With PBE, we obtain for the AlB2-type ZrB2 (11-20) surface (P6/mmm, no. 191) (7.8 Å film) an electron work function of 3.90 eV. In the lab, ZrB2 (P6/mmm) shows a work function of 3.74 eV (298 K).
Calculations on the cubic Mg2Sn (110) surface (11.9 Å film) with PBEsol yield a surface energy of 0.68 J m⁻².
With r2SCAN, we obtain for Ge1 O4 Si1 (P-421m, no. 113) a lattice parameter a of 4.295 Å and a unit-cell parameter c of 5.561 Å.
Calculations on neutral Va_B in antifluorite Be2B (48-atom cell, Be-rich) with PET-OMAD-S (machine-learned potential) yield a ΔEf of 0.69 eV.
Calculations on In_Zn (site 1 of 2) in Cd1 Te3 Zn2 (P3m1, no. 156) (1 in 8) with PBEsol+D3 yield a computed energy gap between occupied and unoccupied states of 0.000 eV.
Calculations on C1 Hf2 N1 (P4/mmm, no. 123) with AM05 yield a V/N of 11.7 Å³ per atom.
Calculations on the Al1 B2 (11-20) surface (P6/mmm, no. 191) (7.5 Å film) with PBE yield an electron work function of 4.78 eV.
With PBE, we obtain for neutral Va_Ni in Ni1 S1 (P-3m1, no. 164) (36-atom cell, S-rich) a ΔEf of -0.48 eV.
Calculations on Ag_Cd (site 1 of 3) in Be1 Cd3 S6 Zn2 (P3m1, no. 156) (1 in 9) with r2SCAN yield a computed maximum gap around the Fermi energy of 1.808 eV and a computed energy gap between occupied and unoccupied states of 0.000 eV.
With PBEsol, we obtain for neutral Va_Hf (site 1 of 2) in Ge1 Hf2 O8 Si1 (I-4m2, no. 119) (36-atom cell, from the pure elements) (remark: doubtful: the cell, or its vacuum, may be too small for this result) a ΔEf of 18.67 eV.
With LDA, we obtain for an isolated sheet of Br1 P1 Pt1 (P3m1, no. 156) (1 layer) (remark: doubtful) an E_vac − E_VBM of 6.04 eV.
With PBE, we obtain for Ga1 Lu1 O3 (R3c, no. 161) an average electron effective mass of 0.37 mₑ.
Calculations on Au2 Cl1 I5 Rb2 (Cm, no. 8) with r2SCAN yield an average distance between each I atom and its closest neighbour of 2.658 Å and an average distance between each Cl atom and its closest neighbour of 2.329 Å.
Calculations on Si1 Sn1 (P63mc, no. 186) with r2SCAN yield an enthalpy of formation of 0.16 eV/atom.
Calculations on the Hg1 Se1 Te1 Zn1 (11-20) surface (P3m1, no. 156) (8.6 Å film) with PBE+D3 yield a computed minimum direct band gap of 1.419 eV.
Calculations on S3 Se1 Si2 (Cm, no. 8) with PET-OMAD-S+D3(BJ) (machine-learned potential) yield a maximum phonon frequency at Γ (simulation cell) of 594.5 cm^-1 and an E_mix (ref. SiSe2 and SiS2, both Ibam) of 4.569 meV per atom.
Calculations on Ga2Al2SbAs3 (Pm) with PBE yield an average nearest-neighbor distance around Sb (CN = 4) of 2.618 Å and an average nearest-neighbor distance around As (CN = 4) of 2.510 Å.
Calculations on the Al1 Co2 Si2 (11-20) surface (P-3m1, no. 164) (7.8 Å film) with PBEsol yield a surface energy of 1.90 J m⁻².
With LDA, we obtain for the CuPt-type InAlP2 (11-20) surface (4.0 Å film) an E_vac − E_VBM of 5.83 eV.
With PBE, we obtain for the C1 Mo1 W1 (010) surface (Pna21, no. 33) (6.1 Å film) an electron work function of 4.26 eV.
Calculations on Al1 In1 N5 Sc3 (I4mm, no. 107) with PBEsol yield a computed band-gap energy of 0.27 eV.
Calculations on the Hg2 Na1 (10-10) surface (P6/mmm, no. 191) (13.4 Å film) with r2SCAN+D4+SOC (remark: doubtful: it includes the strain energy of another functional's geometry) yield a surface energy of 0.68 J m⁻².
With WC, we obtain for P substituting for C (next to 3 Nb and 3 Ta) in Ta2NbC3 (P-3m1) (1 in 12) (remark: doubtful: it includes the strain energy of another functional's geometry) a substitution energy E_sub of 1.65 eV.
With PW91, we obtain for the (010) surface of WMo (Cmmm) (11.2 Å film) an electron work function of 4.64 eV.